Simulation summary

We ran diffusion Monte Carlo on cohesion (with LDA's fixed nodes, against r2SCAN) on Cs3SiTe3 (space group C2/m, no. 12) and found that its DMC correction to the cohesive energy is 0.13 eV atom⁻¹.
When Sc2SbNSe3 (space group P-3m1, no. 164) is calculated with diffusion Monte Carlo on cohesion (with LDA's fixed nodes, against r2SCAN+rVV10), the DMC correction to the cohesive energy is -0.24 eV atom⁻¹.